Computed values

Task: estimate the RPBE//rev-vdW-DF2 result for C$_2$H$_5$(ads) on Rh(111) (simulation cell of 1.01 nm² in the surface plane).
Answer: mean formation energy per adsorbate (7.0 per nm², against CH4(g) and H2(g)) 2.21 eV, mean formation energy per adsorbate (7.9 per nm², against CH4(g) and H2(g)) 2.48 eV and mean formation energy per adsorbate (8.9 per nm², against CH4(g) and H2(g)) 2.77 eV

Task: estimate the DFT-LDA result for P42/nmc-phase HfO$_2$ whose cation sites are 6.25% Y and whose anion sites are 3.12% F (fully relaxed, single Hf$_{30}$Y$_2$O$_{62}$F$_2$ SQS) (remark: the same calculation in r2SCAN+rVV10 missed its lab check; the cell is held, and may deform if free).
Answer: mean static permittivity (at fixed strain) 45.5, lowest principal static permittivity (at fixed strain) 19.7, middle principal static permittivity (at fixed strain) 56.8 and highest principal static permittivity (at fixed strain) 59.9

Q: What does r²SCAN give for heavily doped InGaZnO$_4$ (R3m) in which 1.4×10²¹ germanium atoms per cm³ replace 11.1% of the indium atoms (ordered uncharged dopants in a crystal with separate gallium and zinc layers, r2SCAN-optimized lattice of the undoped material, spin-orbit effects ignored) (remark: not checked against measurements)?
A: The shift of the valence band edge on doping (aligned at the host's cores) is 0.015 eV, the spectral weight kept by the valence band edge is 98 %, the share of the valence band edge on Ge is 0.0 %, the shift of the conduction band edge on doping (aligned at the host's cores) is -0.168 eV, the spectral weight kept by the conduction band edge is 97 % and the share of the conduction band edge on Ge is 3.8 %.

Task: estimate the r2SCAN+rVV10 result for the etch step (*O)2SiF2 + HF(g) → (*O)SiF3 + *OH (HF breaking the Si-O back bond, with a neighbouring group of the surface as the proton's relay) on amorphous SiO2 with 4.1 OH per nm² (at a site where one Si atom starts bonded to F at 1.58, F at 1.58, O at 1.59, O at 1.61 Å, 1.45 nm² cell) (remark: this method missed its lab check on barriers; one patch of a glass that a learned potential made; one site of one small amorphous model; the surface is metastable, as it has a lower form).
Answer: activation barrier (from the adsorbed state) 2.46 eV and transition-state energy (relative to the separated reactants) 1.82 eV

Task: estimate the rev-vdW-DF2 result for the m-HfO$_2$(-111)-supported Zn_4 cluster (bare support) (most stable configuration found, no reaction with the surface) (remark: the same calculation in r2SCAN+rVV10 missed its lab check).
Answer: binding energy per atom against isolated adatoms (positive if bound) 0.14 eV, energy to detach one atom as an isolated adatom 0.22 eV, energy per atom relative to the bulk metal 0.71 eV, binding energy per atom against free atoms (positive if bound) 0.39 eV and energy to split into adsorbed clusters of 2 and 2 atoms 0.44 eV

Q: What does r²SCAN give for polar o-Hf$_{0.5}$Zr$_{0.5}$O$_2$ with 6.25% of the cations replaced by Sc and 1.56% of the O sites left vacant as compensation (in-plane lattice fixed to the polar phase's (001) plane at +2% biaxial strain, most stable orientation of this phase, one Hf$_{15}$Zr$_{15}$Sc$_2$O$_{63}$ special quasirandom structure) (remark: not checked against measurements)?
A: The energy relative to the polar Pca21 film is -14.5 meV per formula unit.

Q: What does r2SCAN-D4/SMD//B3LYP-D4 give for the aqueous cleavage of the Si-O bond of Si(OH)3-OSi(OH)3 (a cluster model of SiO2) by acetic acid (3 further explicit waters, etchant at 1 mol/L, associative path) (remark: this method missed its lab check)?
A: The Gibbs energy barrier at 25 °C (largest rise from the reactants or any minimum reached first) is 68.8 kJ/mol and the log10 of the Eyring rate per bond in s⁻¹ (25 °C, 1 mol/L of etchant) is 0.7.

Q: What does optB88-vdW//rev-vdW-DF2 give for SiH$_3$CH$_3$ adsorbed on the (10-12) facet of NbSi$_2$ with Si as the terminating layer (remark: the same calculation in rev-vdW-DF2 missed its lab check)?
A: The adsorption energy (negative if bound) is -0.70 eV and the formation energy (against CH4(g), SiH4(g) and H2(g)) is -0.46 eV.

Q: What does rev-vdW-DF2 on r2SCAN+rVV10 geometries give for the reaction Hf-O + HCl → Hf-Cl + H-O of one molecule with one Hf-O bond in HfSiO$_4$ (amorphous) (for a single typical 2.16 Å bond, target Hf 7-fold coordinated by O, leaving O attached to 1 Si and 2 Hf at 91° and 137° to the bond) (remark: not checked against measurements; a learned potential made the glass; the search is unsure in glasses with a metal)?
A: The energy of the molecule beside the bond before it reacts (relative to the free gas and the empty glass) is 0.16 eV.

Q: What does GGA-PBEsol give for ZrO$_2$ + 9.38 at.% Co (cation basis), orthorhombic Pbca, antipolar, with 4.69% of O sites empty to balance the dopant charge (fully relaxed, single Zr$_{29}$Co$_3$O$_{61}$ SQS) (remark: not checked against measurements; a structure wasn't relaxed in its final electronic state)?
A: The energy relative to the polar Pca21 phase is -17.5 meV per formula unit.

Q: What does HSE give for a Sb substitutional on Al (Sb$_\text{Al}$) in α-Al$_2$O$_3$ (most favourable atomic arrangement for each defect charge) (remark: not checked against measurements)?
A: The transition level above the valence band top at a hydrostatic volume change of -1.5% (+2/0) is 4.284 eV, the transition level above the valence band top at a hydrostatic volume change of +1.5% (+2/0) is 4.169 eV, the transition level above the valence band top at -2% biaxial strain in the (001) plane (+2/0) is 4.423 eV, the transition level above the valence band top at +2% biaxial strain in the (001) plane (+2/0) is 3.832 eV, the transition level above the valence band top at -1% strain under uniaxial stress along [100] (+2/0) is 4.258 eV and the transition level above the valence band top at +1% strain under uniaxial stress along [100] (+2/0) is 4.155 eV.

Task: estimate the ωB97M-V//ωB97X-D3(BJ) result for the gas-phase dissociative electron attachment e⁻ + BCl(OtBu) → BCl⁻ + OtBu (remark: not checked against measurements).
Answer: thermochemical threshold energy at 0 K 4.24 eV

Task: estimate the a collision-limit estimate on ωB97M(2)//PBE0-D3(BJ) result for the gas-phase reaction Ge(Me-amd)2 → Ge(Me-amd) + Me-amd (Me-amd: N,N'-dimethylacetamidinato) (remark: not checked against measurements).
Answer: log10 of an upper bound on the high-pressure rate constant in s⁻¹ (200 °C) -13.3, log10 of an upper bound on the high-pressure rate constant in s⁻¹ (300 °C) -7.3 and log10 of an upper bound on the high-pressure rate constant in s⁻¹ (400 °C) -3.1

Q: What does RPBE ΔSCF on r2SCAN+rVV10 geometries give for a Cl atom (bonded to 3 Ru of the surface) of reacted SiHCl3 (split into Cl2Si (on O and Ru), H (on Ru) and Cl (on Ru)) on Ru(0001) with a quarter monolayer of atomic oxygen adsorbed at hcp hollows in a (2×2) arrangement (adsorbed at a surface density of 0.99 × 10¹⁴ per cm²) (remark: not checked against measurements; other products may be lower)?
A: The core-level Cl 2p3/2 binding-energy shift (relative to Cl bonded to Si in gaseous SiHCl3, after adding the adsorbate-free surface's work function) is -2.77 eV.

Q: What does optB88-vdW//rev-vdW-DF2 give for W((CH3)3CN)2(N(CH3)2) adsorbed on Si-terminated tetragonal WSi2(112) (remark: the same calculation in rev-vdW-DF2 missed its lab check)?
A: The formation energy (against W(s), CH4(g), NH3(g) and H2(g)) is 4.90 eV.

Task: estimate the ωB97M-V//ωB97X-D3(BJ) result for the gas-phase dissociation In(OiPr)⁺ → In + OiPr⁺ (rearranged) (remark: not checked against measurements).
Answer: dissociation energy at 0 K 0.82 eV

Task: estimate the LC-ωPBE-D3(BJ)/SMD//B3LYP-D4 result for the Si–O bond-breaking reaction in the etching of SiO$_2$ by aqueous HF$_2$⁻ with NH$_4$⁺, modeled by the Si(OH)F$_2$-OSi(OH)$_3$ cluster (with 3 extra waters treated explicitly, 1 mol L⁻¹ preassembled etchant, via an associative path other than the lowest path identified) (remark: this method missed its lab check).
Answer: Gibbs energy barrier at 25 °C (largest rise from the reactants or any minimum reached first) 38.1 kJ/mol

Q: What does r2SCAN+rVV10//rev-vdW-DF2 give for the reaction Ti(N(CH3)2)2* → Ti(N(CH3)2)* + N(CH3)2* on Si/Ti-terminated Ti5Si3(0001) (remark: the same calculation in rev-vdW-DF2 missed its lab check; run without spin, with rev-vdW-DF2's change with spin added; the program warned about an electronic state)?
A: The activation barrier from the adsorbed reactant is 0.70 eV.

Task: estimate the GGA-PBEsol result for Nb3AsTe3 (P63/m) (r2SCAN structure).
Answer: ballistic conductance per area (across the (0001) plane) 0.216 ×10¹⁵ S/m², ballistic conductance per area (across the (10-10) plane) 0.123 ×10¹⁵ S/m², ballistic conductance per area (across the (11-20) plane) 0.123 ×10¹⁵ S/m² and ballistic conductance per area (across the (10-11) plane) 0.205 ×10¹⁵ S/m²

Q: What does scalar-relativistic ωB97M-V give for an isolated pair of neutral Sn and Xe atoms (lowest electronic state found, relative to the separate atoms) (remark: not checked against measurements)?
A: The interaction energy (0.35 Å apart) is 9747.9 eV, the interaction energy (0.4 Å apart) is 6834.0 eV, the interaction energy (0.45 Å apart) is 4940.6 eV, the interaction energy (0.5 Å apart) is 3654.9 eV, the interaction energy (0.6 Å apart) is 2060.6 eV and the interaction energy (0.7 Å apart) is 1220.9 eV.

Task: estimate the r2SCAN+rVV10 result for a bilayer of MoSSe (Se-Mo-S from the bottom) on WSe2 with its upper layer shifted 5/12 of the cell's long diagonal from AbA AcA stacking (sites lettered from the bottom, anions in capitals, strained to a common lattice, AbA BaB is at 1/3) (remark: not checked against measurements).
Answer: energy relative to AbA BaB stacking 10.50 meV per unit cell, interlayer spacing between the facing atomic planes 3.339 Å and electrostatic potential step (vacuum above minus below) -759.7 mV

Task: estimate the GGA-PBEsol result for wurtzite AlN alloyed with Gd at 16.7% of the cation sites ((0001) film, ε$_{xx}$ = ε$_{yy}$ = +1%, single SQS cell (Al$_{40}$Gd$_8$N$_{48}$)) (remark: not checked against measurements).
Answer: longitudinal sound speed along c at open circuit 8.11 km/s

Q: What does r2SCAN with half a core hole give for an O atom (neighbours Ga at 1.87 Å (which has 4 O), In at 2.15 Å (5 O), In at 2.19 Å (5 O); 2.86 Å from the defect) at an O vacancy (charge 0; the missing O was bonded to 3 In; nearest metals In at 1.8 Å, In at 2.3 Å, In at 2.3 Å, Ga at 3.6 Å and Zn at 3.6 Å) in amorphous InGaZnO4 of low density (5.53 g/cm³) (1 eV broadening, energy scale calibrated to ZnO's measured peak) (remark: such values missed their lab check; a learned potential made the glass)?
A: The onset of the O K-edge absorption (where the cross-section reaches 0.25 Mb) is 530.64 eV, the centroid of the O K-edge absorption (over 528 to 548 eV) is 538.36 eV, the peak energy of the O K-edge absorption (1st of 2 peaks) is 533.6 eV and the peak energy of the O K-edge absorption (2nd of 2 peaks) is 538.8 eV.

Q: What does BEEF-vdW on rev-vdW-DF2 geometries give for an ordered monolayer of the sulfonic acid C6H6O3S (R-SO3H → RSO3* + ½ H2, R = phenyl) on pristine (110) facet of W (surface density 4.04 molecules per nm², 2 in each cell) (remark: this kind of calculation missed its lab check; such changes were mostly too negative)?
A: The change in work function on coating is -3.03 eV.

Task: estimate the r2SCAN + SOC result for A15 Mo$_3$Al (No. 223) (remark: not checked against measurements).
Answer: squared Drude plasma energy 17.4 eV²

Q: What does GGA-PBEsol give for fcc Cu asymmetric 52.2° Σ75 GB (3 -4 0)/(2 -11 10) with O segregation (lowest-energy structure located, 2.09 solutes per nm²) (remark: not checked against measurements; the solute changed the boundary's structure)?
A: The segregation energy from its most stable site in bulk Cu (negative if bound) (mean per solute atom) is -1.29 eV.

Task: estimate the r²SCAN result for cleavage along the (110) plane of InSb (indium antimonide) (No. 216) (separated between two adjacent mixed In–Sb layers, originally 2.32 Å apart) (remark: on a k-mesh that may miss the band edges).
Answer: calculated band gap (at a rigid opening of 1.05 Å) 0.07 eV, calculated band gap (at a rigid opening of 1.4 Å) 0.08 eV, calculated band gap (at a rigid opening of 1.9 Å) 0.11 eV, calculated band gap (at a rigid opening of 2.6 Å) 0.17 eV and calculated band gap (at a rigid opening of 3.6 Å) 0.25 eV

Task: estimate the rev-vdW-DF2 result for 3L MoS$_2$/WS$_2$/WS$_2$ (bottom → top, AbA CaC AbA) (stacking notation starts at the bottom, capitals mark anions, common in-plane lattice imposed on the layers) (remark: not checked against measurements).
Answer: calculated band gap 1.08 eV

Task: estimate the r2SCAN with semicore states result for an O atom (bonded to 2 In and 2 Zn at 1.94 to 2.14 Å) in amorphous phase of In-Ga-Zn-O with 1:1:2 cation stoichiometry (sample 3, generated by quenching, no defect introduced) (remark: such values missed their lab check; a learned potential made the glass).
Answer: quadrupole coupling C_Q of ¹⁷O 2.65 MHz

Q: What does r2SCAN + SOC give for rhombohedral Ni3Se2 (R32) (r2SCAN structure)?
A: The product ρλ of resistivity and mean free path (constant mean free path, along a) is 18.1 ×10⁻¹⁶ Ω m², the product ρλ of resistivity and mean free path (constant mean free path, along c) is 18.4 ×10⁻¹⁶ Ω m² and the product ρλ of resistivity and mean free path (constant mean free path, from the conductivity's mean over directions) is 18.2 ×10⁻¹⁶ Ω m².

Q: What does binary-encounter-Bethe (BEB) theory on Hartree-Fock orbitals with an ωB97M-V threshold give for gaseous SiF2(OiPr) (name: difluoro(isopropoxo)silicon) (remark: not checked against measurements)?
A: The electron-impact ionization rate coefficient (Maxwellian electrons, kT = 2 eV) is 1.6e-16 m³/s, the electron-impact ionization rate coefficient (Maxwellian electrons, kT = 3 eV) is 1.4e-15 m³/s, the electron-impact ionization rate coefficient (Maxwellian electrons, kT = 5 eV) is 1.1e-14 m³/s and the electron-impact ionization rate coefficient (Maxwellian electrons, kT = 10 eV) is 6.9e-14 m³/s.

Q: What does harmonic transition-state theory on optB88-vdW//rev-vdW-DF2 give for transfer of one H atom from adsorbed cyclo[C(CH$_2$CH$_3$)(SiH)CHCHCHCH] to the surface, giving cyclo[C(CH$_2$CH$_3$)(Si)CHCHCHCH]*, on the silicon-terminated (111) facet of CoSi$_2$ (remark: the same calculation in rev-vdW-DF2 missed its lab check on barriers)?
A: The log10 of the forward rate constant in s⁻¹ (200 °C) is 2.1, the log10 of the forward rate constant in s⁻¹ (300 °C) is 4.0, the log10 of the forward rate constant in s⁻¹ (400 °C) is 5.3 and the log10 of the backward rate constant in s⁻¹ (300 °C, per site at unit coverages) is 3.5.